Simulation summary

| Formula | Case | Functional | Remark | Initial-state O 1s core-level binding energy shift relative to the O average in the defect-free film [eV] | O 1s BE shift (initial state only, same atom, defective minus pristine) [eV] |
|---|---|---|---|---|---|
| non-crystalline In–Ga–Zn oxide with [In]:[Ga]:[Zn] = 2:1:1 | O atom (bonded to 3 In; 3.83 Å from the defect) at interstitial H (charge -1; as a hydroxyl; nearest metals In at 2.6 Å, Zn at 2.6 Å, In at 2.6 Å, In at 2.6 Å and Zn at 2.7 Å) | r2SCAN meta-GGA | not checked against measurements; a learned potential made the glass; it may ionize in a larger cell; metals trap two of the electrons, and in HSE06 such forms are almost never as stable as charge +1; without the cell's charged background, about 0.2 eV higher per unit of positive charge; with the core hole its sign may differ | -0.47 | 0.08 |
| a-InGaZnO₄ at a low density of 5.53 g/cm³ | O atom (bonded to 3 In and 1 Zn; 3.54 Å from the defect) at interstitial H (charge -1; as a hydroxyl; nearest metals Zn at 2.4 Å, Zn at 2.5 Å, Zn at 2.6 Å, In at 3.3 Å and Ga at 3.4 Å) | r2SCAN meta-GGA | not checked against measurements; a learned potential made the glass; it may ionize in a larger cell; metals trap two of the electrons, and in HSE06 such forms are almost never as stable as charge +1; includes a lasting rearrangement of the glass; without the cell's charged background, about 0.2 eV higher per unit of positive charge; with the core hole its sign may differ | 0.06 | 0.03 |
| amorphous In-Zn oxide (In:Zn = 5:1) | O atom (bonded to 3 In and 1 Zn; to 4 In and 1 Zn without the defect; 3.24 Å from the defect) at an O vacancy holding one H (charge +1; as H on metal; the missing O was bonded to 4 In; nearest metals In at 2.0 Å, In at 2.2 Å, In at 2.8 Å, In at 3.0 Å and In at 3.6 Å) | r2SCAN meta-GGA | not checked against measurements; a learned potential made the glass; without the cell's charged background, about 0.2 eV higher per unit of positive charge; with the core hole its sign may differ | -0.23 | -0.06 |
| amorphous In-Ga-Zn oxide (In:Ga:Zn = 5:1:6) | O atom (bonded to 2 In and 2 Zn; 2.71 Å from the defect) at interstitial H (charge -1; as H on metal; nearest metals Zn at 1.7 Å, Zn at 1.8 Å, In at 2.6 Å, In at 2.9 Å and Ga at 3.0 Å) | r2SCAN meta-GGA | not checked against measurements; a learned potential made the glass; usually not the lowest form at this charge; without the cell's charged background, about 0.2 eV higher per unit of positive charge; with the core hole its sign may differ | -0.22 | -0.33 |
| amorphous In-Ga-Zn oxide (In:Ga:Zn = 3:2:1) | O atom (bonded to 3 In and 1 Zn; 2.36 Å from the defect) at interstitial H (charge -1; as H on metal; nearest metals In at 1.9 Å, In at 1.9 Å, Zn at 2.7 Å, In at 3.2 Å and In at 3.3 Å) | r2SCAN meta-GGA | not checked against measurements; a learned potential made the glass; usually not the lowest form at this charge; without the cell's charged background, about 0.2 eV higher per unit of positive charge; with the core hole its sign may differ | 0.31 | -0.42 |
| In-Zn-O in the amorphous phase (In:Zn at. ratio 1:1) | O atom (bonded to 3 In and 1 Zn; 3.13 Å from the defect) (the higher in shift of 2 such) at an O vacancy (charge 0; the missing O was bonded to 2 In and 3 Zn; nearest metals Zn at 1.7 Å, In at 2.0 Å, Zn at 2.2 Å, Zn at 2.6 Å and In at 2.6 Å) | r2SCAN meta-GGA | not checked against measurements; a learned potential made the glass; with the core hole its sign may differ | 0.34 | -0.11 |
| In-Ga-O in the amorphous phase (In:Ga at. ratio 1:2) | O atom (bonded to 1 In and 2 Ga; 3.49 Å from the defect) at an O vacancy (charge 0; the missing O was bonded to 1 In and 3 Ga; nearest metals In at 1.8 Å, Ga at 1.9 Å, Ga at 2.3 Å, Ga at 2.3 Å and Ga at 3.2 Å) | r2SCAN meta-GGA | not checked against measurements; a learned potential made the glass; with the core hole its sign may differ | 0.12 | 0.03 |
| amorphous In-Ga-Zn oxide (In:Ga:Zn = 1:1:4) | O atom (bonded to 2 In and 2 Zn; to 1 In, 1 Ga and 2 Zn without the defect; 3.32 Å from the defect) at interstitial H (charge -1; as a hydroxyl; nearest metals Ga at 2.5 Å, In at 2.5 Å, In at 2.6 Å, In at 2.7 Å and Zn at 2.8 Å) | r2SCAN meta-GGA | not checked against measurements; a learned potential made the glass; it may ionize in a larger cell; metals trap two of the electrons, and in HSE06 such forms are almost never as stable as charge +1; includes a lasting rearrangement of the glass; without the cell's charged background, about 0.2 eV higher per unit of positive charge; with the core hole its sign may differ | -0.16 | -0.24 |
| non-crystalline In–Ga–Zn oxide with [In]:[Ga]:[Zn] = 1:3:2 | O atom (bonded to 1 In, 2 Ga and 1 Zn; 3.99 Å from the defect) at interstitial H (charge +1; as a hydroxyl; nearest metals Zn at 2.4 Å, In at 2.5 Å, In at 2.8 Å, Ga at 2.9 Å and Zn at 2.9 Å) | r2SCAN meta-GGA | not checked against measurements; a learned potential made the glass; without the cell's charged background, about 0.2 eV higher per unit of positive charge; with the core hole its sign may differ | 0.40 | 0.33 |
| non-crystalline In–Ga–Zn oxide with [In]:[Ga]:[Zn] = 3:1:1 | O atom (bonded to 1 In, 1 Ga and 2 Zn; 3.28 Å from the defect) at an O vacancy (charge 0; the missing O was bonded to 3 In; nearest metals In at 1.7 Å, In at 2.0 Å, In at 2.6 Å, Zn at 3.3 Å and In at 3.6 Å) | r2SCAN meta-GGA | not checked against measurements; a learned potential made the glass; with the core hole its sign may differ | -0.44 | -0.22 |
| non-crystalline In–Ga–Zn oxide with [In]:[Ga]:[Zn] = 1:1:2 | O atom (bonded to 1 In and 2 Ga; to 1 In, 2 Ga and 1 Zn without the defect; 3.76 Å from the defect) at interstitial H (charge +1; as a hydroxyl; nearest metals Zn at 2.6 Å, In at 2.6 Å, In at 2.8 Å, Zn at 2.8 Å and Ga at 3.0 Å) | r2SCAN meta-GGA | not checked against measurements; a learned potential made the glass; without the cell's charged background, about 0.2 eV higher per unit of positive charge; with the core hole its sign may differ | -0.18 | -0.32 |
| amorphous In-Ga-Zn oxide (In:Ga:Zn = 4:2:3) | O atom (bonded to 3 In and 1 Zn; 3.04 Å from the defect) at an O vacancy holding one H (charge -1; as H on metal; the missing O was bonded to 2 In and 1 Ga; nearest metals Ga at 1.7 Å, In at 2.1 Å, Zn at 2.7 Å, In at 3.4 Å and Zn at 3.5 Å) | r2SCAN meta-GGA | not checked against measurements; a learned potential made the glass; it may ionize in a larger cell; metals trap two of the electrons, and in HSE06 such forms are almost never as stable as charge +1; includes a lasting rearrangement of the glass; without the cell's charged background, about 0.2 eV higher per unit of positive charge; with the core hole its sign may differ | -0.25 | 0.05 |